Computed values

Within r2SCAN+SOC, Al replacing Zn (Al_Zn) in BaSr4Zn (space group P4/mmm) (substituted fraction x = 1/4) (remark: doubtful: it includes the strain energy of another functional's geometry) is found to have a substitution energy of 0.05 eV.
Within hybrid DFT (HSE06), Ba replacing Sr (Ba_Sr) in Sr2Pt3Sn (space group R-3m) (substituted fraction x = 1/8) is found to have a substitution energy of 0.37 eV.
Pt replacing Ru (Pt_Ru) in Ru2AlSi (space group P4/mmm) (substituted fraction x = 1/16) was studied in r2SCAN+rVV10 (remark: doubtful), where its substitution energy equals -0.62 eV.
Within DFT-PBEsol, Ge replacing Si (Ge_Si) in Fe5Si (space group P4/mmm) (substituted fraction x = 1/4) is found to have a substitution energy of 1.03 eV.
Si replacing Ga (Si_Ga) in GaGeO3 (space group P-31m) (substituted fraction x = 1/6) was studied in PET-MAD-S 1.6 (machine-learned potential), where its substitution energy equals -1.55 eV.
As replacing S (As_S) (site 2 of 7) in Hf2Nb2S7Te (space group Cm) (substituted fraction x = 1/14) was studied in MACE-MPA-0 (machine-learned potential) (remark: doubtful: it includes the strain energy of another functional's geometry), where its substitution energy equals 1.64 eV.
Within DFT (r2SCAN), P replacing O (P_O) in Y3O (space group R-3c) (substituted fraction x = 1/8) is found to have a substitution energy of 3.44 eV.
Within r2SCAN+D3(BJ), As replacing S (As_S) in Cd3SSe2 (space group Cc) (substituted fraction x = 1/6) (remark: doubtful: it includes the strain energy of another functional's geometry) is found to have a substitution energy of 2.58 eV.